r2SCAN predicts that rhombohedral CaMg2Cu2Ge2 (space group R-3m) has a bare Drude plasma energy of 3.83 eV, a lowest unscreened intraband plasma energy over electric-field directions of 3.04 eV, a lowest plasmon energy ħω_pl of 1.03 eV, an above-plasmon transparency window width of 0.00 eV, a solar absorptance of an opaque sample of 54 % and a visible transmittance T_vis at a film thickness of 10 nm of 27 %. r2SCAN predicts that tetragonal CuSn4 (space group P4/mmm) has a bare Drude plasma energy of 8.80 eV, a lowest unscreened intraband plasma energy over electric-field directions of 8.68 eV, a lowest plasmon energy ħω_pl of 13.64 eV, a plasmonic quality factor −ε_1/ε_2 at 633 nm of 2.1, a solar absorptance of an opaque sample of 14 % and a visible transmittance T_vis at a film thickness of 10 nm of 20 %. r2SCAN gives cubic HfPtCuZn (space group F-43m) a bare Drude plasma energy of 5.04 eV, a lowest plasmon energy ħω_pl of 14.44 eV, a plasmonic quality factor −ε_1/ε_2 at 633 nm of 0.65, a solar absorptance of an opaque sample of 43 %, a visible transmittance T_vis at a film thickness of 10 nm of 50 % and a mean imaginary dielectric constant ε₂ due to interband transitions at wavelengths of 800 to 2500 nm of 31. r2SCAN gives orthorhombic LuPtGe (space group Pnma) a bare Drude plasma energy of 4.27 eV, a lowest unscreened intraband plasma energy over electric-field directions of 3.74 eV, a lowest plasmon energy ħω_pl of 16.51 eV, a solar absorptance of an opaque sample of 49 %, a visible transmittance T_vis at a film thickness of 10 nm of 33 % and a spectral width of the indefinite-permittivity range of 0.00 eV. r2SCAN predicts that NiSn4 (space group Fddd) has a bare Drude plasma energy of 4.46 eV, a lowest unscreened intraband plasma energy over electric-field directions of 4.24 eV, a lowest plasmon energy ħω_pl of 14.10 eV, a plasmonic quality factor −ε_1/ε_2 at 633 nm of 0.22, a solar absorptance of an opaque sample of 33 % and a visible transmittance T_vis at a film thickness of 10 nm of 13 %. r2SCAN gives rhombohedral Ag2Ga13 (space group R-3m) a bare Drude plasma energy of 5.40 eV, a lowest unscreened intraband plasma energy over electric-field directions of 4.19 eV, a lowest plasmon energy ħω_pl of 13.17 eV, a plasmonic quality factor −ε_1/ε_2 at 633 nm of 0.54, a solar absorptance of an opaque sample of 25 % and a visible transmittance T_vis at a film thickness of 10 nm of 10 %. r2SCAN gives orthorhombic Ca5MgAg6 (space group Immm) a bare Drude plasma energy of 4.74 eV, a lowest unscreened intraband plasma energy over electric-field directions of 4.22 eV, a lowest plasmon energy ħω_pl of 10.14 eV, a plasmonic quality factor −ε_1/ε_2 at 633 nm of 1.8, a solar absorptance of an opaque sample of 24 % and a visible transmittance T_vis at a film thickness of 10 nm of 49 %. r2SCAN gives orthorhombic ScRh2Ge (space group Cmcm) a bare Drude plasma energy of 3.99 eV, a lowest unscreened intraband plasma energy over electric-field directions of 3.48 eV, a lowest plasmon energy ħω_pl of 12.60 eV, a solar absorptance of an opaque sample of 49 %, a visible transmittance T_vis at a film thickness of 10 nm of 26 % and a spectral width of the indefinite-permittivity range of 0.00 eV.